Computed values

## Cu2Sn2As3Sb (C2)
r²SCAN results
average distance from As to its 2 nearest neighbors: 2.359 Å